Simulation summary

the reaction CH3C(CH)C(CH2)CH3* + O* → CH3C(C)C(CH2)CH3* + OH* on Ru(0001) was studied in RPBE//rev-vdW-DF2 (remark: not checked against measurements), where its Δ_rE for separately adsorbed species equals 0.34 eV.
The reaction MoO2Cl2 → MoO2Cl* + Cl* at a full inhibitor layer of 3-hexyne (bound by hexyne → C6H9* + ½ H2; 3.4 per nm²), less one molecule per cell, on clean Co(0001) surface (1.47 nm² cell) was studied in r2SCAN+rVV10 (remark: not checked against measurements; the reference layer relaxed to a lower form), where its final-state energy with products adsorbed, relative to reactants at infinite separation equals -2.77 eV.
the reaction hfac* → CF3C(O)CC(CF3)O* + H* on Rh(211) (hfac: hexafluoroacetylacetonate) was studied in optB88-vdW//rev-vdW-DF2 (remark: not checked against measurements), where its Δ_rE for separately adsorbed species equals 0.41 eV.
The reaction O-H* + EtI → O-C2H5* + HI (EtI = iodoethane) on methylated a-SiO2 representing SiOCH, with surface densities of 2.8 nm⁻² for Si-CH3 and 1.4 nm⁻² for OH (1.45 nm² cell) was studied in rev-vdW-DF2//r2SCAN+rVV10 (remark: not checked against measurements; one patch of a glass that a learned potential made; the slab may have a lower form), where its final-state energy with products adsorbed, relative to reactants at infinite separation equals -0.05 eV, its ΔE_rxn (separated reactants → separated products) equals 0.23 eV and its by-product desorption energy equals 0.29 eV.
Within r2SCAN+rVV10, the reaction Ru(tmm)(CO)3 → Ru(tmm)(CO)3* (between the inhibitors; Ru(tmm)(CO)3 = tricarbonyl(trimethylenemethane)ruthenium) at a full inhibitor layer of bis(dimethylamino)dimethylsilane (bound by SiMe2(NMe2)2 → SiC6H17N2* + ½ H2; 2.0 per nm²) on bare Mo(110) (1.54 nm² cell) (remark: not checked against measurements; the inhibitors move aside, over an unknown barrier) is found to have a final-state energy with products adsorbed, relative to reactants at infinite separation of -3.89 eV.
the reaction SiI2OH* → SiI2* + OH* on Si-terminated tetragonal MoSi2(112) was studied in RPBE//rev-vdW-DF2 (remark: not checked against measurements; a pose with a barely broken bond is lower), where its Δ_rE for separately adsorbed species equals -0.29 eV.
*CHCC → *CH + *C2 on the Al-terminated (100) facet of RuAl was studied in rev-vdW-DF2 (remark: not checked against measurements), where its Δ_rE for separately adsorbed species equals 0.93 eV.
The reaction SiH3Me → SiH2Me* + H* (opening one of the surface's Si-Si bonds; SiH3Me = methylsilane) on (110) face of silicon in which every outermost atom carries one hydrogen atom (1.25 nm² cell) was studied in HSE06-D3(BJ)//r2SCAN+rVV10 (remark: not checked against measurements), where its final-state energy with products adsorbed, relative to reactants at infinite separation equals 0.65 eV.
The reaction F* + aniline → NHPh* + HF on F-terminated amorphous Al2O3 (7.2 F nm⁻²) (1.11 nm² cell) was studied in HSE06-D3(BJ)//r2SCAN+rVV10 (remark: not checked against measurements; one patch of a glass that a learned potential made; the slab has a lower form), where its final-state energy with products adsorbed, relative to reactants at infinite separation equals 0.09 eV, its ΔE_rxn (separated reactants → separated products) equals 0.45 eV and its by-product desorption energy equals 0.36 eV.
The reaction SiMe3(NMe2) → SiMe3* + NMe2* (SiMe3(NMe2) = (dimethylamino)trimethylsilane) on clean Pt(111) surface (1.07 nm² cell) was studied in RPBE//r2SCAN+rVV10 (remark: not checked against measurements; its electronic state is in doubt), where its ΔE_rxn (separated reactants → adsorbed products, surface annealed) equals 0.49 eV.
the CH3CH2CH2* → CH3CHCH2* + H* step on ruthenium/silicon-terminated CsCl-type RuSi(110) was studied in RPBE//rev-vdW-DF2 (remark: not checked against measurements), where its Δ_rE for separately adsorbed species equals 0.07 eV.
Within RPBE//r2SCAN+rVV10, the etch step *Ir + *Br → IrBr(g) (the Ir is an adatom, and takes Br from the terrace) on Ir(111) with a terrace Br coverage of 1.0 nm⁻² (1.02 nm² cell) (remark: not checked against measurements; its electronic state is in doubt) is found to have a ΔE_rxn (to adsorbed products) of -0.46 eV and a reaction energy to the adsorbed product in its lowest form found of -1.19 eV.
the reaction SiH2I2* → SiH2I* + I* on Si/Ti-terminated C54-TiSi2(131) (axes a < b < c) was studied in r2SCAN+rVV10//rev-vdW-DF2 (remark: not checked against measurements; an adsorbate has partly split), where its Δ_rE for separately adsorbed species equals -1.14 eV.
The reaction [C4H10N]H* + Ru(EtCp)2 → [C4H10N]Ru(EtCp)* + EtCpH (Ru(EtCp)2 = bis(ethylcyclopentadienyl)ruthenium) at a full inhibitor layer of butylamine (bound by BuNH2 → C4H11N*; 1.7 per nm²) on amorphous Si3N4 with 4.3 NH2 and 4.3 NH per nm² (1.16 nm² cell) was studied in rev-vdW-DF2//r2SCAN+rVV10 (remark: not checked against measurements; its edge-sharing tetrahedra may be unusually reactive; one patch of a glass that a learned potential made; other bonds change too; the slab has a lower form), where its ΔE_rxn (separated reactants → separated products) equals 0.97 eV.
The reaction TaCl5 → TaCl4* + Cl* (dissociative adsorption) on W(110) clean surface (1.13 nm² cell) was studied in r2SCAN+rVV10 (remark: not checked against measurements), where its reaction energy with the separated reactants as the zero of energy, to the product equals -5.02 eV and its energy of reaction from isolated reactants to product, at the best site identified equals -5.52 eV.